Within r²SCAN, Hf2Ta4Al7 (R-3m) is found to have a modulus of rigidity of 100 GPa and a modulus of elasticity in tension of 247 GPa.
Within r²SCAN, Cs2AgVS4 (Fddd) is found to have a modulus of rigidity of 7 GPa and a modulus of elasticity in tension of 19 GPa.